* gas-phase reaction Si(SiMe3)(OMe)3 → Si(OMe)3 + SiMe3: PBE0-D3(BJ) Si-Si distance to the leaving ligand in the reactant 2.343 Å, total Wiberg-Mayer bond order to the leaving ligand 0.85, relaxed force constant of the bond that breaks 170 N/m, Bader charge on the leaving ligand in the reactant 0.48 e, electronic dissociation energy to unrelaxed fragments 339 kJ/mol
* gas-phase reaction Si2H6 → SiH3 + SiH3: PBE0-D3(BJ) Si-Si distance to the leaving ligand in the reactant 2.338 Å, total Wiberg-Mayer bond order to the leaving ligand 1.01, relaxed force constant of the bond that breaks 170 N/m, electronic dissociation energy to unrelaxed fragments 324 kJ/mol